Simulation summary

[TASK on r2SCAN+rVV10 geometries] a shorted capacitor of polar (Pca21) Hf0.5Zr0.5O2 (111) between Pt(111) electrodes, 6 cation planes thick, ordered alloy, fcc Pt strained to fit the film, abrupt single-domain model, polarization counted from cubic fluorite (remark: the same calculation in r2SCAN+rVV10 missed its lab check; an electrode reconstructed; includes any change in the interface's bonding): change in electron Schottky barrier height on polarization reversal (P away from minus toward the electrode) = 0.01 eV
[RPBE on r2SCAN+rVV10 geometries] a shorted capacitor of polar (Pca21) Hf0.5Zr0.5O2 (001) between Mo(110) electrodes, 8 cation planes thick, ordered alloy, bcc Mo strained to fit the film, abrupt single-domain model, polarization counted from cubic fluorite, with 1/6 O removed for each outermost cation at its top interface, at the top electrode (remark: the same calculation in r2SCAN+rVV10 missed its lab check; includes any change in the interface's bonding): change in electron Schottky barrier height on polarization reversal (P away from minus toward the electrode) = 0.17 eV
[r2SCAN+rVV10] P4mm PbTiO₃(001) ferroelectric capacitor with SrO-terminated SrRuO₃(001) top and bottom electrodes in short circuit, tFE = 17 cation layers, TiO₂-terminated, cubic perovskite SrRuO₃ strained to the FE lattice, sharp interfaces, single domain (remark: this method missed its lab check; sensitive to spin; carriers spilled into the film in r2SCAN+rVV10, so barriers and fields reflect a pinned band edge, not the interface; includes any change in the interface's bonding): change in electron Schottky barrier height on polarization reversal (P away from minus toward the electrode) = 1.48 eV, n-type SBH difference between polarization states (away from minus toward the electrode, scaled to large film thickness) = 3.13 eV, effective screening length of the electrodes = 0.151 Å
[RPBE on r2SCAN+rVV10 geometries] wurtzite-phase Ga₀.₆₇Sc₀.₃₃N (0001) layer between two grounded N-terminated WN (0001) contacts, film thickness: 8 cation planes, alloy order: zigzag minority-cation chains, electrodes: NiAs-type WN strained to the film, interfaces: abrupt, single domain (remark: the same calculation in r2SCAN+rVV10 missed its lab check; an electrode reconstructed; includes any change in the interface's bonding): change in electron Schottky barrier height on polarization reversal (P away from minus toward the electrode) = 0.46 eV
[LDA on r2SCAN+rVV10 geometries] short-circuited capacitor of tetragonal P4mm PbTiO₃(001) with Rh-terminated RhAl(001) electrodes, ferroelectric thickness 17 cation layers, PbO terminal planes, CsCl-structure RhAl contacts strained to match the film, ideally abrupt interfaces, one domain (remark: the same calculation in r2SCAN+rVV10 missed its lab check; the electrode is strained by up to 7.8%; includes any change in the interface's bonding): change in electron Schottky barrier height on polarization reversal (P away from minus toward the electrode) = 0.31 eV
[RPBE on r2SCAN+rVV10 geometries] a shorted capacitor of tetragonal (P4mm) PbTiO3 (001) between Pt(001) electrodes, 17 cation planes thick, ending in PbO, fcc Pt strained to fit the film, single domain, with Ba in place of all the outermost cations at its top interface, at the bottom electrode (remark: the same calculation in r2SCAN+rVV10 missed its lab check; carriers spilled into the film in r2SCAN+rVV10, so barriers and fields reflect a pinned band edge, not the interface; an interface reacted; includes any change in the interface's bonding): change in electron Schottky barrier height on polarization reversal (P away from minus toward the electrode) = 0.24 eV
[TASK on r2SCAN+rVV10 geometries] a shorted capacitor of polar (Pca21) Hf0.5Zr0.5O2 (111) between N-ended WN(0001) electrodes, 6 cation planes thick, ordered alloy, NiAs-type WN strained to fit the film, abrupt single-domain model, polarization counted from cubic fluorite (remark: the same calculation in r2SCAN+rVV10 missed its lab check; an electrode reconstructed; includes any change in the interface's bonding): change in electron Schottky barrier height on polarization reversal (P away from minus toward the electrode) = -0.63 eV
[PBEsol with a finer k-mesh on r2SCAN+rVV10 geometries] ferroelectric Pca2_1 ZrO₂(001) film sandwiched between N-terminated MoN(0001) electrodes under short-circuit conditions, 8 cation monolayers, single-domain state, abrupt contacts to NiAs-type MoN strained onto the film, P defined relative to centrosymmetric cubic fluorite (remark: the same calculation in r2SCAN+rVV10 missed its lab check; the electrode is strained by up to 7.6%; an electrode reconstructed; includes any change in the interface's bonding): change in electron Schottky barrier height on polarization reversal (P away from minus toward the electrode) = -1.34 eV
[r2SCAN+rVV10] orthorhombic (Pca2_1) Hf₀.₅Zr₀.₅O₂(111) ferroelectric capacitor with Ru(0001) electrodes at zero bias, 6 cation planes thick, ordered alloy, at +1% biaxial strain, hcp Ru strained to fit the film, abrupt single-domain model, polarization counted from cubic fluorite (remark: this method missed its lab check; includes any change in the interface's bonding): change in electron Schottky barrier height on polarization reversal (P away from minus toward the electrode) = -0.19 eV, n-type SBH difference between polarization states (away from minus toward the electrode, scaled to large film thickness) = -0.17 eV, effective screening length of the electrodes = -0.026 Å
[RPBE on r2SCAN+rVV10 geometries] a shorted capacitor of polar (Pca21) Hf0.5Zr0.5O2 (001) between Ti-ended TiN(111) electrodes, 8 cation planes thick, ordered alloy, rock-salt TiN strained to fit the film, abrupt single-domain model, polarization counted from cubic fluorite, with 1/2 F added for each outermost cation at its top interface, at the bottom electrode (remark: the same calculation in r2SCAN+rVV10 missed its lab check; sensitive to spin; includes any change in the interface's bonding): change in electron Schottky barrier height on polarization reversal (P away from minus toward the electrode) = 0.35 eV
[PBEsol on r2SCAN+rVV10 geometries] Ir(111)/w-Zn₀.₆₇Mg₀.₃₃O(0001)/Ir(111) capacitor in short circuit, MFM stack with abrupt interfaces, single-domain FE of 8 cation layers, lower-fraction cation in ordered zigzag chains, FCC iridium strained to the FE lattice (remark: the same calculation in r2SCAN+rVV10 missed its lab check; a band edge is near the Fermi level in r2SCAN+rVV10, so carriers may spill into the film; includes any change in the interface's bonding): change in electron Schottky barrier height on polarization reversal (P away from minus toward the electrode) = -0.87 eV
[PBEsol on r2SCAN+rVV10 geometries] a shorted capacitor of polar (Pca21) HfO2 (001) between B-ended ZrB2(0001) electrodes, 8 cation planes thick, AlB2-type ZrB2 strained to fit the film, abrupt single-domain model, polarization counted from cubic fluorite (remark: the same calculation in r2SCAN+rVV10 missed its lab check; includes any change in the interface's bonding): change in electron Schottky barrier height on polarization reversal (P away from minus toward the electrode) = -0.68 eV
[spin-polarized r2SCAN+rVV10 on geometries relaxed without spin] Pt(111)/w-Al₀.₆₇Sc₀.₃₃N(0001)/Pt(111) capacitor in short circuit, 8 cation planes thick, ordered alloy with zigzag chains of the rarer cation, fcc Pt strained to fit the film, abrupt single-domain model, with Si in place of all the outermost cations at its top interface, at the bottom electrode (remark: the same calculation in r2SCAN+rVV10 missed its lab check; an electrode reconstructed; includes any change in the interface's bonding): change in electron Schottky barrier height on polarization reversal (P away from minus toward the electrode) = -0.40 eV
[r2SCAN+rVV10] a shorted capacitor of polar (Pca21) Hf0.5Zr0.5O2 (111) between Cu(111) electrodes, 6 cation planes thick, ordered alloy, fcc Cu strained to fit the film, abrupt single-domain model, polarization counted from cubic fluorite (remark: this method missed its lab check; the electrode is strained by up to 5.7%; includes any change in the interface's bonding): change in electron Schottky barrier height on polarization reversal (P away from minus toward the electrode) = 0.11 eV, n-type SBH difference between polarization states (away from minus toward the electrode, scaled to large film thickness) = 0.12 eV, effective screening length of the electrodes = 0.017 Å
[TASK on r2SCAN+rVV10 geometries] Al(111)/w-Al₀.₆₇Sc₀.₃₃N(0001)/Al(111) capacitor in short circuit, 8 cation planes thick, ordered alloy with zigzag chains of the rarer cation, fcc Al strained to fit the film, abrupt single-domain model, with 2/3 N added for each outermost cation at its top interface, at the top electrode (remark: the same calculation in r2SCAN+rVV10 missed its lab check; an electrode reconstructed; includes any change in the interface's bonding): change in electron Schottky barrier height on polarization reversal (P away from minus toward the electrode) = 0.03 eV
[RPBE on r2SCAN+rVV10 geometries] short-circuited capacitor of tetragonal P4mm PbTiO₃(001) with Ru-terminated RuAl(001) electrodes, ferroelectric thickness 17 cation layers, TiO₂ terminal planes, CsCl-structure RuAl contacts strained to match the film, ideally abrupt interfaces, one domain (remark: the same calculation in r2SCAN+rVV10 missed its lab check; the electrode is strained by up to 8.0%; carriers spilled into the film in r2SCAN+rVV10, so barriers and fields reflect a pinned band edge, not the interface; includes any change in the interface's bonding): change in electron Schottky barrier height on polarization reversal (P away from minus toward the electrode) = 0.81 eV
[TASK on r2SCAN+rVV10 geometries] orthorhombic (Pca2_1) Hf₀.₅Zr₀.₅O₂(001) ferroelectric capacitor with W(110) electrodes at zero bias, 8 cation planes thick, ordered alloy, bcc W strained to fit the film, abrupt single-domain model, polarization counted from cubic fluorite, with W in place of all the outermost cations and 1 O added for each outermost cation at its top interface, at the top electrode (remark: the same calculation in r2SCAN+rVV10 missed its lab check; includes any change in the interface's bonding): change in electron Schottky barrier height on polarization reversal (P away from minus toward the electrode) = 0.95 eV
[spin-polarized r2SCAN+rVV10 on geometries relaxed without spin] thin-film AlN(0001) capacitor (wurtzite phase, SrO-terminated SrIrO₃(001) electrodes, short-circuited), 8 cation monolayers, cubic SrIrO₃ perovskite epitaxially strained to the film, atomically sharp interfaces, single domain (remark: the same calculation in r2SCAN+rVV10 missed its lab check; an electrode reconstructed; carriers spilled into the film in r2SCAN+rVV10, so barriers and fields reflect a pinned band edge, not the interface; includes any change in the interface's bonding): change in electron Schottky barrier height on polarization reversal (P away from minus toward the electrode) = 3.02 eV
[PBEsol on r2SCAN+rVV10 geometries] ferroelectric orthorhombic (Pca2_1) Hf₀.₅Zr₀.₅O₂(111) sandwiched between short-circuited Rh(111) electrodes, single-domain ordered-alloy film of 8 cation layers, abrupt interfaces, fcc-Rh coherently strained to the film, cubic fluorite as the polarization reference (remark: the same calculation in r2SCAN+rVV10 missed its lab check; includes any change in the interface's bonding): change in electron Schottky barrier height on polarization reversal (P away from minus toward the electrode) = -0.10 eV
[PBEsol on r2SCAN+rVV10 geometries] a shorted capacitor of wurtzite GaN (0001) between Ti-ended TiC(111) electrodes, 8 cation planes thick, rock-salt TiC strained to fit the film, abrupt single-domain model (remark: the same calculation in r2SCAN+rVV10 missed its lab check; a band edge is near the Fermi level in r2SCAN+rVV10, so carriers may spill into the film; includes any change in the interface's bonding): change in electron Schottky barrier height on polarization reversal (P away from minus toward the electrode) = -0.80 eV
[LDA on r2SCAN+rVV10 geometries] Ir(111)/w-GaN(0001)/Ir(111) capacitor in short circuit, 8 cation layers thick, fcc Ir strained to match the film, abrupt interfaces, single domain (remark: the same calculation in r2SCAN+rVV10 missed its lab check; includes any change in the interface's bonding): change in electron Schottky barrier height on polarization reversal (P away from minus toward the electrode) = -0.51 eV
[PBEsol with a finer k-mesh on r2SCAN+rVV10 geometries] a shorted capacitor of polar (Pca21) ZrO2 (001) between Ta-ended TaN(111) electrodes, 8 cation planes thick, rock-salt TaN strained to fit the film, abrupt single-domain model, polarization counted from cubic fluorite (remark: the same calculation in r2SCAN+rVV10 missed its lab check; an electrode reconstructed; includes any change in the interface's bonding): change in electron Schottky barrier height on polarization reversal (P away from minus toward the electrode) = -0.52 eV
[PBEsol with a finer k-mesh on r2SCAN+rVV10 geometries] FE ZrO₂(001) (Pca2_1) between Co-terminated CoSi₂(001) plates with no voltage across them, 8 cation planes in the film, lattice mismatch taken up by straining the CaF2-type CoSi₂, sharp-interface monodomain model, polarization relative to the cubic fluorite parent (remark: the same calculation in r2SCAN+rVV10 missed its lab check; includes any change in the interface's bonding): change in electron Schottky barrier height on polarization reversal (P away from minus toward the electrode) = -1.00 eV
[LDA on r2SCAN+rVV10 geometries] capacitor at V = 0 (film: wurtzite GaN (0001), both electrodes: ZrN (111) with N termination), single-domain film of 8 cation layers, sharp interfaces, rocksalt ZrN electrodes strained to the film lattice (remark: the same calculation in r2SCAN+rVV10 missed its lab check; carriers spilled into the film in r2SCAN+rVV10, so barriers and fields reflect a pinned band edge, not the interface; includes any change in the interface's bonding): change in electron Schottky barrier height on polarization reversal (P away from minus toward the electrode) = -1.11 eV